First-principles data

Crystal & Space group & Case & Functional & Remark & Result \\
\hline
PdNiGe & P-62m & (10-10) surface, 21.5 Å film & HSE06 & - & D(E) averaged from about 0.2 eV below to about 0.2 eV above E$_{F}$ 0.216 states/eV per atom \\
Nb6Ni7 & - & (10-11) film, about 8 Å thick & BEEF-vdW & - & D(E) averaged from about 0.2 eV below to about 0.2 eV above E$_{F}$ 1.173 states/eV per atom \\
CsCl-type thorium monoantimonide & - & (110) surface, 13.5 Å slab & HSE06 & - & D(E) averaged from about 0.2 eV below to about 0.2 eV above E$_{F}$ 0.793 states/eV per atom \\
orthorhombic CrIrCo$_{2}$ & Cmcm & (110) surface, 8.8 Å slab & r²SCAN & doubtful & D(E) averaged from about 0.2 eV below to about 0.2 eV above E$_{F}$ 0.996 states/eV per atom; DOS spin polarization near E$_{F}$ -15.94 %; largest local magnetic moment (spin contribution) 2.534 μ_B \\
trigonal MgIn$_{6}$Sn$_{2}$ & P$\bar{3}$m1 & - & optB88-vdW & doubtful & D(E) averaged from about 0.2 eV below to about 0.2 eV above E$_{F}$ 0.404 states/eV per atom \\
hexagonal TaCu$_{2}$ & P6/mmm & (11$\bar{2}$0) surface, 8.4 Å slab & HSE06 & - & D(E) averaged from about 0.2 eV below to about 0.2 eV above E$_{F}$ 0.682 states/eV per atom \\
tetragonal Ta$_{5}$W & P4/mmm & (110) surface, 4.6 Å slab & HSE06 & doubtful & D(E) averaged from about 0.2 eV below to about 0.2 eV above E$_{F}$ 0.984 states/eV per atom \\
tetragonal ZrTiPd & I4mm & (100) surface, 7.9 Å slab & PBEsol & - & D(E) averaged from about 0.2 eV below to about 0.2 eV above E$_{F}$ 1.087 states/eV per atom \\
Ti6AuGa5 & Immm & (001) surface, 17.7 Å film & HISS & - & D(E) averaged from about 0.2 eV below to about 0.2 eV above E$_{F}$ 0.525 states/eV per atom \\
orthorhombic SrSn$_{4}$ & Cmcm & (110) surface, 18.3 Å slab & PBEsol & doubtful & D(E) averaged from about 0.2 eV below to about 0.2 eV above E$_{F}$ 0.507 states/eV per atom \\
monoclinic Ti$_{7}$Nb$_{3}$ & C2/m & (010) surface, 9.2 Å slab & HSE06 & - & D(E) averaged from about 0.2 eV below to about 0.2 eV above E$_{F}$ 1.093 states/eV per atom \\
NbNiAs & Pnma & (001) surface, 3.6 Å film & BLYP & - & D(E) averaged from about 0.2 eV below to about 0.2 eV above E$_{F}$ 1.044 states/eV per atom \\